gas-phase dissociative ionization e⁻ + Co(iPr-amd) → Co⁺ + iPr-amd + 2 e⁻, iPr-amd: N,N'-diisopropylacetamidinato; r²SCAN-D4//ωB97X-D3(BJ) (remark: not checked against measurements); thermodynamic energy threshold E_thr at 0 K 11.02 eV
gas-phase dissociative electron attachment e⁻ + Sn(iPr)(NMe2)2 → Sn(iPr)(NMe2)⁻ + NMe2; r²SCAN-D4//ωB97X-D3(BJ) (remark: not checked against measurements); thermodynamic energy threshold E_thr at 0 K 0.43 eV